Simulation summary

compound, symmetry, case, functional, density of states within about 0.4 eV of the Fermi energy [states/eV per atom]
cubic RuCuAl2, Fm-3m, -, LDA, 0.405
triclinic Ta6Re6S23Cl, P1, -, rVV10, 0.291
tetragonal Pd8Zn2P, P4/mmm, "zinc-site aluminum, on 1 of 8 sublattice sites", PBEsol, 0.665
tetragonal SrNiSi3, I4mm, "silicon-site germanium (5-fold site), on 1 of 27 sublattice sites", r2SCAN, 0.309
ScInAl, P-6m2, "neutral Al vacancy, 36-atom cell", r2SCAN, 0.444
YbAuIn2, Cmcm, -, AM05, 0.330
linzhiite (iron disilicide), -, "silicon-site niobium, on 1 of 16 sublattice sites", revTPSS, 0.466
1T-tantalum disulfide, P-3m1, -, PBEsol, 0.458
trigonal Zr3RuAl3Ge2, P31m, -, HSE06, 0.389
trigonal Ta5Nb5C2N3, P3m1, -, r²SCAN+rVV10, 0.390
monoclinic Ta5WC6, C2/m, "carbon-site germanium (next to 4 Ta and 2 W), on 1 of 18 sublattice sites", r²SCAN+SOC, 0.338
Sc4Sb3Se, Pmm2, -, HISS, 0.304